Simulation summary

| Compound | Symmetry | Method | Shortest distance between two atoms [Å] |
|---|---|---|---|
| monoclinic Co₂Fe₂Mn | C2/m | PBEsol | 2.414 |
| monoclinic Ag₂CdSn | P2₁/m | PBE | 2.946 |
| monoclinic niobium ditelluride | C2/m | PBEsol | 2.665 |
| monoclinic Nb₂S₅ | C2 | PBE | 2.254 |